First-principles data

Formula, Symmetry, Case, Functional, Hole conductivity effective mass (HSE06 bands) [m_0]
K2HgO2, I4/mmm, carriers: holes, "a thermal average over PBEsol's bands (fitted to HSE06's, with spin-orbit coupling)", 4.150
inverse perovskite LiSrH₃, Pm-3m, carriers: holes, a thermal average over PBEsol's bands (fitted to HSE06's), 0.356